First-principles data

Q: What does DFT-r2SCAN give for Cu substituting for Co at the Σ5 (310)[001] symmetric tilt grain boundary in fluorite CoSi2 (replacing the least crowded cobalt atom, one solute atom for every 0.89 nm²) (remark: not checked against measurements)?
A: The E_seg relative to a substitutional site in bulk CoSi2 (negative if bound) is -0.32 eV.